Q: What does PBEsol give for AuGeMgSiSr (No. 20)?
A: The density of states within about 0.4 eV of the Fermi level is 0.237 states/eV per atom, the shear modulus (Hill average) is 42.91 GPa, the Young's modulus (Hill average) is 106.7 GPa, the highest zone-centre vibration of the computed cell is 355.2 cm⁻¹, the energy of mixing from SrMgAuSi2 and SrMgAuGe2 in the I-4m2 structure is -0.973 meV/atom and the Poisson's ratio (Hill average) is 0.243.